First-principles data

Task: estimate the HSE06 on r2SCAN+rVV10 geometries result for rock-salt MgO with 2 Zn for Mg in 16 formula units (one quasi-random cell, stress-free) (remark: not checked against measurements).
Answer: energy ΔE relative to a phase-separated mixture of 0.875 MgO (B1) and 0.125 ZnO (B4) 30.6 meV per formula unit